Calculated properties

r²SCAN predicts that P diffusion along the Σ3(111)[1-10] symmetric tilt GB in fcc Cu (remark: this method missed its lab check) has an activation energy for diffusion along [1-10] (including any defect formation energy) of 1.48 eV, an activation energy for diffusion along [11-2] (including any defect formation energy) of 1.48 eV, an activation energy in the easiest direction minus the bulk value of -0.02 eV and an activation enthalpy of s·δ·D_gb relative to volume diffusion, lowest-energy direction of -0.05 eV.

GGA-PBEsol predicts that diffusion of Ga along the (10-11)[1-210] symmetric tilt GB in hcp Ru (remark: the same calculation in r2SCAN missed its lab check) has an activation energy for diffusion along [1-210] (including any defect formation energy) of 4.02 eV, an activation energy for diffusion along [10-1-2] (including any defect formation energy) of 4.72 eV, an activation energy in the easiest direction minus the bulk value of -0.91 eV and an activation enthalpy of s·δ·D_gb relative to volume diffusion, lowest-energy direction of -1.51 eV.